rhombohedral barium orthovanadate (Ba3V2O8) (No. 166), under biaxial strain of -1.5% in the (0001) plane, other dimensions fixed
functional: r²SCAN
lowest optical phonon at the zone centre (negative if imaginary): 48.15 cm⁻¹
mean electronic relative permittivity: 3.746
long-wavelength refractive index (mean over directions): 1.935
birefringence (extraordinary less ordinary index): 0.011

Sn2ZnN (P63/mmc), on the lattice of Ti2ZnN
functional: CHGNet 0.3.0 (machine-learned potential)
lowest optical phonon at the zone centre (negative if imaginary): 44.73 cm⁻¹

tetragonal SnCdAg2Se4 (No. 121)
functional: GGA-PBEsol
lowest optical phonon at the zone centre (negative if imaginary): 27.68 cm⁻¹

trigonal RhCdTlCl6 (No. 149), +0.5% biaxial strain parallel to (10-10)
functional: HSE
lowest optical phonon at the zone centre (negative if imaginary): 29.17 cm⁻¹

Mo4ZnC2P (P-6m2)
functional: MACE-MPA-0 (machine-learned potential)
lowest optical phonon at the zone centre (negative if imaginary): 79.85 cm⁻¹

MoN2F4 (P-1), +1.6% uniaxial strain along [100], other dimensions held
functional: rVV10
lowest optical phonon at the zone centre (negative if imaginary): 27.62 cm⁻¹

La2Al2Se (R-3m)
functional: PET-MAD-S 1.6 (machine-learned potential)
lowest optical phonon at the zone centre (negative if imaginary): 81.43 cm⁻¹

3R-NbS2 (R3m), +1% biaxial strain in the (0001) plane, other dimensions held
functional: r²SCAN+D3(BJ)
lowest optical phonon at the zone centre (negative if imaginary): 214.1 cm⁻¹

monoclinic Zn3HgS4 (No. 8), pressure: 0.5 GPa
functional: Stillinger-Weber (force field)
lowest optical phonon at the zone centre (negative if imaginary): 69.43 cm⁻¹

cubic InRhRuTi (No. 216)
functional: GGA-PBEsol
lowest optical phonon at the zone centre (negative if imaginary): 203.9 cm⁻¹

rhombohedral C5Bi4 (No. 161)
functional: rVV10
lowest optical phonon at the zone centre (negative if imaginary): 33.01 cm⁻¹

In3GaN2As2 (Cm), -0.5% biaxial strain in the (010) plane
functional: r²SCAN
lowest optical phonon at the zone centre (negative if imaginary): 48.10 cm⁻¹